Simulation summary

Crystal; Space group; Method; Result
BiMg2FeO6; #146; r2SCAN+SOC; "magnetic anisotropy constant 0.0017 MJ/m³; magnetic anisotropy energy 0.0012 meV per magnetic atom"
NiRhPd; #8; r2SCAN+SOC; "magnetic anisotropy constant 2.17 MJ/m³; magnetic anisotropy energy 0.27 meV per magnetic atom; magnetic anisotropy field 8.8 T; magnetic hardness parameter 2.65; bound on the energy product 77 kJ/m³"
TaNi14Zn; #123; r2SCAN+SOC; "magnetic anisotropy constant 0.24 MJ/m³; magnetic anisotropy energy 0.023 meV per magnetic atom; magnetic anisotropy field 1.3 T; magnetic hardness parameter 1.18; bound on the energy product 44 kJ/m³"
NbMnGe; P-62m; r2SCAN+SOC; "magnetic anisotropy constant -0.53 MJ/m³; magnetic anisotropy energy -0.15 meV per magnetic atom"
Co2Ni5Rh4; C2/m; r2SCAN+SOC; "magnetic anisotropy constant 1.73 MJ/m³; magnetic anisotropy energy 0.20 meV per magnetic atom; magnetic anisotropy field 4.2 T; magnetic hardness parameter 1.43; bound on the energy product 212 kJ/m³"
YTa2Fe3; #123; r2SCAN+SOC; "magnetic anisotropy constant 1.78 MJ/m³; magnetic anisotropy energy 0.35 meV per magnetic atom"
FrV(SO4)2; #147; r2SCAN+SOC; "magnetic anisotropy constant -0.093 MJ/m³; magnetic anisotropy energy -0.11 meV per magnetic atom"
Fe2RhAl3; #123; r2SCAN+SOC; "magnetic anisotropy constant 0.22 MJ/m³; magnetic anisotropy energy 0.054 meV per magnetic atom"
Sc4Co3Pd; #123; r2SCAN+SOC; "magnetic anisotropy constant -0.080 MJ/m³; magnetic anisotropy energy -0.022 meV per magnetic atom"
SrMnIrO6; #149; r2SCAN+SOC; "magnetic anisotropy constant 22.9 MJ/m³; magnetic anisotropy energy 8.6 meV per magnetic atom"
V4CrFe; P4/mmm; r2SCAN+SOC; "magnetic anisotropy constant -0.068 MJ/m³; magnetic anisotropy energy -0.0080 meV per magnetic atom"
LaCo2; #191; r2SCAN+SOC; "magnetic anisotropy constant -0.70 MJ/m³; magnetic anisotropy energy -0.13 meV per magnetic atom"
NiRhPt2; #139; r2SCAN+SOC; "magnetic anisotropy constant 7.39 MJ/m³; magnetic anisotropy energy 1.3 meV per magnetic atom; magnetic anisotropy field 35 T; magnetic hardness parameter 5.72; bound on the energy product 57 kJ/m³"
TaCo3Zn2; #65; r2SCAN+SOC; "magnetic anisotropy constant 0.42 MJ/m³; magnetic anisotropy energy 0.065 meV per magnetic atom"
Na3Cu2IrO6; #12; r2SCAN+SOC; "magnetic anisotropy constant 12.8 MJ/m³; magnetic anisotropy energy 3.5 meV per magnetic atom"
Sc4FeCu3; P4/mmm; r2SCAN+SOC; "magnetic anisotropy constant -0.29 MJ/m³; magnetic anisotropy energy -0.24 meV per magnetic atom"